Calculated properties

We ran DFT-r2SCAN on Ti₃Fe₅RuSi₂Ge in Cm (remark: doubtful) and found that its m_e* is 2.24 m0.
We ran DFT (LDA) on Rb₂CuAuCl₆ in I4/mmm and found that its m_e* is 0.48 m0.
When ordered Si₀.₇₅Ge₀.₂₅S₂ in P1 is calculated with HSE06+D3(BJ), the m_e* is 0.96 m0.
When SrPtO₃ in Cmcm is calculated with DFT-r2SCAN, the m_e* is 1.31 m0.
We ran AM05 on ordered Cs₀.₇₅K₀.₂₅Au in Im3̄m (remark: doubtful: the gap is so narrow that the bands may be inverted) and found that its m_e* is 0.24 m0.
When a freestanding sheet of CaTlSCl in R3m (2-layer stack) is calculated with DFT (LDA), the m_e* is 0.97 m0.
When Na₂Ta₂SeS₃ in P3m1 is calculated with HISS, the m_e* is 0.46 m0.
We ran DFT-PBEsol on SnF₃ in Fm3̄m and found that its m_e* is 0.47 m0.
When Ge₂SnSiO₈ in Imm2 is calculated with DFT (LDA), the m_e* is 0.25 m0.
We ran DFT-PBEsol on Y2NBr3 in C2/m and found that its m_e* is 1.38 m0.
When Cd₃Zn₃S₂Te₄ in Pm is calculated with DFT-PBEsol (remark: doubtful: the gap is so narrow that the bands may be inverted), the m_e* is 0.06 m0.
When a freestanding sheet of zirconium fluoride in Ccce (3-layer stack) is calculated with rVV10, the m_e* is 2.57 m0.
We ran DFT-r2SCAN on SnGeSi₂O₈ in P1 and found that its m_e* is 0.60 m0.
When ordered In₀.₈Al₀.₂N in Cm is calculated with r²SCAN+D3(BJ), the m_e* is 0.07 m0.
When NaLiO2 in P63/mmc is calculated with DFT-r2SCAN, the m_e* is 0.59 m0.
When K₂TlCl₃ in Immm is calculated with r²SCAN+D3(BJ)-ATM (remark: doubtful), the m_e* is 1.08 m0.